First-principles data

| Formula | Space group | Theory | Mean distance from the Hg site to its 6 nearest neighbours [Å] |
|---|---|---|---|
| ordered Mg₀.₅Hg₀.₅ClBr | #8 | PBE+D3(BJ) | 2.764 |